Task: estimate the r²SCAN+SOC result for a (001)-oriented tetragonal La2IrRhB2N2 surface (space group P-4m2) (22.5 Å slab).
Answer: calculated E_g 0.0 eV

Q: What does M06 give for Zr5GeN8 (space group I-4)?
A: The calculated E_g is 2.8 eV.

Q: What does BLYP give for tetragonal CaLa4Ag5 (space group P4/mmm)?
A: The calculated E_g is 0.0 eV.

Q: What does HSE06 hybrid DFT give for a (101)-oriented tetragonal LaYAu4 surface (space group P4/mmm) (10.4 Å slab)?
A: The calculated E_g is 0.0 eV.